## Sn5Pb3S2Se2Te4 (space group I4mm)
HSE results
remark: doubtful: it includes the strain energy of another functional's geometry
energy of mixing from Pb4SSeTe2 and Sn4SSeTe2 in the P4mm structure: -2.582 meV/atom